Computed values

Compound & Symmetry & Case & Functional & Remark & Result \\
\hline
single absorbed water molecule in amorphous In2O3 (as H2O or 2 OH) & - & at a site beside a void where it rests at charge 0 as two hydroxyls, with O bonded to In at 2.18 Å, In at 2.22 Å, In at 2.27 Å, and O bonded to In at 2.19 Å, In at 2.20 Å, In at 2.35 Å, Fermi level at the conduction band minimum, against water vapour & DD-PBE0 & a learned potential made the glass; not checked against measurements, and a related check on crystals missed; without dispersion; one site in one model & formation energy (charge 0) -0.70 eV \\
clean Ge(001)-2×1 & - & reaction C2H4(g) → C2H4* (addition to dangling bonds; one C atom bonds to each site) at the two atoms of one dimer (bare Ge and bare Ge), 2.56 nm² cell & HSE06-D3(BJ)//r2SCAN+rVV10 & r2SCAN+rVV10 missed its lab check on barriers & activation barrier (from the adsorbed state) 0.37 eV; transition-state energy (relative to the separated reactants) -0.37 eV; reverse barrier 1.06 eV \\
Ge–Sn bond cleavage in GeF3-SnH3 (a cluster model of GeSn) by HF in aqueous solution & - & 3 further explicit waters, etchant at 1 mol/L, a second alternative to the lowest path found, associative path & ωB97M-V/C-PCM//B3LYP-D4 & this method missed its lab check & Gibbs energy barrier at 25 °C (largest rise from the reactants or any minimum reached first) 197.5 kJ/mol \\
wurtzite-structure GaN containing 4.17 at.% magnesium and 4.17 at.% titanium relative to total cations & - & stress-free, one quasi-random Ga44Mg2Ti2N48 cell, lowest unconstrained path found for polarization reversal in 48 formula units & r2SCAN+rVV10 & - & volume per cation site (at the transition state) 23.34 Å³; c/a ratio (at the transition state) 1.640; calculated band gap (at the transition state) 2.37 eV \\
the third transition state in the aqueous cleavage of the Si-Si bond of Si(OSiH3)(SiH3)(OH)-SiH3 (a cluster model of silicon with oxygen) by water & - & 3 further explicit waters, in pure water, associative path; at this point: H transfer & B3LYP-D4/C-PCM & - & Si-Si distance (bond to the leaving group) 4.064 Å; magnitude of the imaginary frequency 887 cm-1 \\
amorphous HfO2 with 6.7 OH per nm² & - & reaction O-H* + HfCp2Me2 → O-Hf(C5H5)Me2* + CpH (HfCp2Me2 = bis(cyclopentadienyl)dimethylhafnium) at a full inhibitor layer of (dimethylamino)trimethylsilane (bound by SiMe3(NMe2) + H* → SiC3H9* + C2H7N; 2.5 per nm²), less one molecule per cell,, 1.19 nm² cell, gas at 10 Pa & transition-state theory on HSE06-D3(BJ)//r2SCAN+rVV10 & not checked against measurements; from a constrained structure, not a true saddle; one patch of a glass that a learned potential made; with estimated vibrations & log10 of the net rate per site in s⁻¹, ignoring competing reactions (150 °C) -19.0; log10 of the net rate per site in s⁻¹, ignoring competing reactions (250 °C) -15.5; log10 of the net rate per site in s⁻¹, ignoring competing reactions (350 °C) -13.5 \\
wurtzite AlN with Mg on 16.7% of the cation sites and Hf on 16.7% of the cation sites & - & (0001) film at -1% biaxial strain, one quasi-random Al32Mg8Hf8N48 cell & LDA & not checked against measurements & lattice constant a 3.186 Å; lattice constant c 5.040 Å \\
amorphous Al2O3 surface with an OH density of 7.2 nm⁻² & - & reaction Mo(CO)6 → Mo(CO)5* + CO at a full inhibitor layer of 1-octanethiol (bound by OctSH + OH* → C8H17S* + H2O; 4.5 per nm²), 1.11 nm² cell, gas at 10 Pa & transition-state theory on rev-vdW-DF2//r2SCAN+rVV10 & not checked against measurements; from a constrained structure, not a true saddle; one patch of a glass that a learned potential made; the final products' energy is unknown; the slab has a lower form; with estimated vibrations & log10 of the net rate per site in s⁻¹, ignoring competing reactions (150 °C) -53.1; log10 of the net rate per site in s⁻¹, ignoring competing reactions (250 °C) -43.0; log10 of the net rate per site in s⁻¹, ignoring competing reactions (350 °C) -36.1 \\
the reaction Ru(cyclo[C(CHCH3)CHCHCHCH])(EtCp)* → Ru(EtCp)* + cyclo[C(CHCH3)CHCHCHCH]* on Al-terminated RuAl(100) & - & - & harmonic transition-state theory on r2SCAN+rVV10//rev-vdW-DF2 & the same calculation in rev-vdW-DF2 missed its lab check on barriers & log10 of the backward rate constant in s⁻¹ (300 °C, per site at unit coverages) 1.2 \\
amorphous In-Ga-Zn oxide (In:Ga:Zn = 1:3:2) & - & O atom (bonded to 1 In, 2 Ga and 1 Zn at 1.86 to 2.26 Å), defect-free, quenched sample 3 & LAK on r2SCAN geometries & such values missed their lab check; a learned potential made the glass & quadrupole coupling C_Q of ¹⁷O -2.52 MHz \\
clean CoSi2(111) whose top three atomic planes are Si, Co and Si, in that order & - & HfCl4 adsorbed, 1.10 nm² cell & RPBE//r2SCAN+rVV10 & not checked against measurements & molecular adsorption energy (negative if bound) 0.56 eV \\
cobalt adatom on iridium (111) & - & - & PBEsol & the same calculation in r2SCAN+rVV10 missed its lab check on barriers & hopping diffusion barrier in the easiest direction 0.291 eV \\
(NH2 + H)/AlN(10-10) at a coverage of one NH2 on each surface Al and one H on each surface N & - & reaction N-AlEt2* + H → N-AlEt(CH2CH2)* + H2 (hydrogen abstraction by a radical; following N-H* + AlEt3 → N-AlEt2* + C2H6; the grafted Al is bonded to one N and one NH2 of the surface), 0.93 nm² cell & HSE06-D3(BJ)//r2SCAN+rVV10 & not checked against measurements & reaction energy (from the separated reactants to the separated products) -0.32 eV; reaction energy (from the separated reactants to the adsorbed products, before desorption) -0.41 eV; desorption energy of the gaseous product 0.09 eV \\
aqueous conversion of [CrCl2(H2O)3] (square pyramidal, quintet) to [CrCl2(H2O)4] (octahedral, quintet) & - & balanced by liquid water & LC-ωPBE-D3(BJ)/SMD//B3LYP-D4 with no outer waters & not checked against measurements & standard Gibbs energy change at 25 °C 13.9 kJ/mol \\
deprotonation of [MoO2(C2O4)(H2O)2] to [MoO2(C2O4)(OH)(H2O)]⁻ and H⁺ in aqueous solution & - & ligand, in any protonation state: oxalate & r2SCAN-D4/SMD//B3LYP-D4 with no outer waters and a literature proton hydration energy & the same calculation in ωB97M-V/SMD missed its lab check; the method's mean absolute error on like measurements is 4.0 log units & pKa at 25 °C -7.6 \\
Rh(CO) adsorbed on Rh(111) precovered with 7.9 O per nm² & - & 1.01 nm² cell & rev-vdW-DF2 & the layer rearranges into a higher form than its reference, and a lower one may exist; the search may have missed a lower arrangement of the layer & shortest bond from adsorbate Rh to surface Rh 2.51 Å; Rh-C bond length within the adsorbate 1.87 Å; C-O bond length within the adsorbate 1.15 Å \\
the gas-phase reaction GaCl2(SH) → GaCl2 + SH & - & - & CCSD(T)//PBE0-D3(BJ) & not checked against measurements & bond dissociation enthalpy at 298 K 339.2 kJ/mol \\
orthorhombic nickel monosilicide (NiSi) & #62 & free-standing wire, 1.07 nm across and running along [001],, 42 atoms per repeat, as Ni21Si21 & RPBE on rescaled r2SCAN geometries & partly reconstructed from the ideal cut & density of states at the Fermi level 0.516 states/(eV atom) \\
substitutional N at a top-layer Al site of the Al/Ir-terminated IrAl(110) surface & - & N relaxes off the site & rev-vdW-DF2 & metastable, as the impurity lies lower away from the site & height of N above the clean surface's top atoms 0.31 Å; displacement of N from the lattice site 1.50 Å; distance from N to the nearest Al 1.91 Å; distance from N to the nearest Ir 2.02 Å; Bader charge of N -1.14 e; largest displacement of a host atom 0.37 Å \\
amorphous 1:2:1 indium-gallium-zinc oxide & - & Zn atom (bonded to 3 O; to 4 O without the defect; 1.59 Å from the defect) at an O vacancy (charge 0; the missing O was bonded to 2 Ga and 1 Zn; nearest metals Zn at 1.6 Å, Ga at 1.6 Å, Ga at 1.6 Å, Ga at 3.1 Å and Ga at 3.3 Å) & r2SCAN & not checked against measurements; a learned potential made the glass; with the core hole its sign may differ & initial-state Zn 1s binding-energy shift (relative to its element's mean in the defect-free film) 1.02 eV; initial-state Zn 1s binding-energy shift (relative to the same atom without the defect) 1.19 eV \\
Sc-doped t-Hf0.5Zr0.5O2 (P42/nmc) with 6.25% cation substitution, 1.56% charge-compensating and 1.56% uncompensated O vacancies per O site & - & stress-free, one quasi-random Hf15Zr15Sc2O62 cell & r2SCAN+rVV10 & - & density 8.029 g/cm³; effective polar phonon frequency 211 cm-1 \\
Nb3Be2 & P4/mbm & (001) top surface, current in that plane and perpendicular to [100], single crystal with fully diffuse surfaces & r2SCAN + a Boltzmann size-effect model & not checked against measurements; its bulk resistivity comes from a calculation that missed its lab check & thin-film resistivity at 295 K (5 nm thick) 58.9 μΩ cm; thin-film resistivity at 295 K (10 nm thick) 53.2 μΩ cm; thin-film resistivity at 295 K (20 nm thick) 50.5 μΩ cm \\
Si(100)(2×1)-H, one H atop each dimer atom & - & etch step (*Si)2(*SiH)SiF + H2O2(g) → (*Si)2SiF(OH) + *SiH(OH) (H2O2 breaking the Si-Si dimer bond), 1.18 nm² cell & r2SCAN+rVV10 & not checked against measurements; other bonds change too & reaction energy (from the separated reactants to the product) -5.34 eV \\
+2 charge state of the peroxide created when holes self-trap in amorphous 1:3:6 In-Ga-Zn oxide & - & - & r2SCAN & a learned potential made the glass; not checked against measurements, and a related check on crystals missed & standard deviation over sites at the top of the valence band of the transition level (+2/0) 0.21 eV; standard deviation over sites at the top of the valence band of the transition level above valence band (+2/0) 0.25 eV \\
TiN(111)/Hf0.5Zr0.5O2 (orthorhombic)/TiN(111) + 5.6 O/nm² & - & Hf atom (bonded to 5 O at 2.09 to 2.20 Å and 1 B at 2.36 Å; bonded to the added B; 2.7 Å into the orthorhombic Hf0.5Zr0.5O2 from the electrode's outer plane that the polarization points towards) at interstitial B (1.6 Å into the orthorhombic Hf0.5Zr0.5O2 from the electrode's outer plane that the polarization points towards) in a stack & LAK ΔSCF on r2SCAN geometries & atoms' shifts narrowly missed their lab check; one small model of the interface; the oxide has a head-to-head domain wall; includes a wider rearrangement of the stack; atoms move off their sites; a final state screened by an electron from the metal, up to 1 eV under the poorly screened one; the oxide's binding energies are probably too high & difference of the Hf 4f binding energy from that of gaseous HfF4 (the solid's counted from the Fermi level, and the gas's from the vacuum level) -9.06 eV \\
the gas-phase insertion InF3 + SiH2 → In(SiH2F)F2 & - & - & r2SCAN-D4//ωB97X-D3(BJ) & - & reaction enthalpy at 298 K -379.5 kJ/mol \\
RuCp2 adsorbed on a free monolayer of h-BN & - & coverage 0.74 per nm², intact & r2SCAN+rVV10 & not checked against measurements & adsorption energy (negative if bound) -0.45 eV \\
a vacancy of Ta in amorphous Ru37Ta37N26 & - & mean over sites & RPBE on r2SCAN geometries & not checked against measurements; a learned potential made the glass; only 2 sites gave a value; sites were chosen for an easy hop of the host's atom & barrier for a neighbouring Ta atom to hop in 1.50 eV \\
additional tantalum atom in the amorphous Ta75Si25 matrix & - & relaxed from the largest voids, mean over sites & r2SCAN & not checked against measurements; a learned potential made the glass & solution energy (against bulk Ta) 1.50 eV \\
dissociation of adsorbed MoOCl2 into MoOCl* and Cl* on Si-terminated t-MoSi2(112) (tetragonal) & - & - & RPBE//rev-vdW-DF2 & this method puts whole depositions too far uphill & reaction energy (each species adsorbed separately) -1.07 eV \\
the aqueous cleavage of the Y-O bond of Y(OH)F(H2O)-OY(OH)2(H2O) (a cluster model of Y2O3) by water & - & 3 further explicit waters, in pure water, hydrolysis & ωB97M-V/SMD//B3LYP-D4 & this method missed its lab check; the metal has fewer neighbors than in many solids, so may react far more easily than its film; the metal may hold too few waters; ωB97M-V's barriers on metals are below measured ones; forms with a further bridge, which can be much lower, were left out & gas-phase electronic part of the Gibbs energy barrier at 25 °C 52.9 kJ/mol; continuum solvation part of the Gibbs energy barrier at 25 °C -13.3 kJ/mol; zero-point part of the Gibbs energy barrier at 25 °C 1.6 kJ/mol; thermal enthalpy part of the Gibbs energy barrier at 25 °C -6.1 kJ/mol; entropic (-TΔS) part of the Gibbs energy barrier at 25 °C 13.0 kJ/mol \\
cubic cobalt (Co) & #225 & free-standing wire, 0.46 nm across and running along [110],, 4 atoms per repeat & r2SCAN on rescaled PBEsol geometries & - & density of states at the Fermi level 0.974 states/(eV atom) \\